ordered Zr$_{0.5}$Ti$_{0.5}$O$_2$ (#5), +1.5% biaxial strain in the (001) plane by DFT (r2SCAN) -> frequency of the lowest Γ-point optical mode (negative values denote imaginary frequencies) 134.1 cm-1
LaPt$_2$Ag$_3$ intermetallic (#191) by hybrid DFT (HSE06) -> frequency of the lowest Γ-point optical mode (negative values denote imaginary frequencies) 39.95 cm-1
Y4AgAl3 (Pmmm) by DFT (PBEsol) -> frequency of the lowest Γ-point optical mode (negative values denote imaginary frequencies) 15.13 cm-1, e-ph coupling constant 0.439, electron MFP at 300 K 3.879 nm
NaRb$_2$TlF$_6$ (sodium rubidium thallium fluoride) (#148), -2.25% biaxial strain in the (0001) plane by DFT (PBEsol) -> frequency of the lowest Γ-point optical mode (negative values denote imaginary frequencies) -44.65 cm-1, relative permittivity ε$_r$ (electronic contribution, averaged over directions) 2.325, static refractive index n(0) averaged over directions 1.525, linear birefringence (e-ray index minus o-ray index) 0.000
magnesium scandium selenide (#166) by DFT-LDA -> frequency of the lowest Γ-point optical mode (negative values denote imaginary frequencies) 14.44 cm-1
ordered Mg$_{0.5}$Zn$_{0.5}$SnAs$_2$ (#7) by DFT (r2SCAN) -> frequency of the lowest Γ-point optical mode (negative values denote imaginary frequencies) 47.53 cm-1
Cs$_2$RbTlCl$_4$ (cesium rubidium thallium chloride) (#139) by DFT (r2SCAN) -> frequency of the lowest Γ-point optical mode (negative values denote imaginary frequencies) -51.02 cm-1
calcium disulphide (#140) by DFT-LDA -> frequency of the lowest Γ-point optical mode (negative values denote imaginary frequencies) 81.99 cm-1
MgAuZn$_2$Se$_4$ (magnesium gold zinc selenide) (#121), +2.4% biaxial strain in the (001) plane by hybrid DFT (HSE06) -> frequency of the lowest Γ-point optical mode (negative values denote imaginary frequencies) 39.47 cm-1
W$_2$AgCuAl$_8$ intermetallic (#149) by DFT (PBEsol) -> frequency of the lowest Γ-point optical mode (negative values denote imaginary frequencies) 91.09 cm-1, phonon-limited basal-plane resistivity at 300 K 130.7 micro-ohm cm, phonon resistivity ρ$_{ph}$ parallel to c at T = 300 K 111.2 micro-ohm cm, e-ph coupling constant 0.915, electron MFP at 300 K 2.022 nm
Sc4In2N (I4/mmm) by MACE-MPA-0 (machine-learned potential) -> frequency of the lowest Γ-point optical mode (negative values denote imaginary frequencies) 74.64 cm-1
As2 Ba1 Mg2 O8 (#148), at 1.5 GPa by r2SCAN+D4 -> frequency of the lowest Γ-point optical mode (negative values denote imaginary frequencies) 92.96 cm-1, relative permittivity ε$_r$ (electronic contribution, averaged over directions) 3.047, static refractive index n(0) averaged over directions 1.746, linear birefringence (e-ray index minus o-ray index) -0.018